PBE gives the (010) surface of Al2In2BP5 (Cm) (5.8 Å film) an ionization potential of 5.3 eV.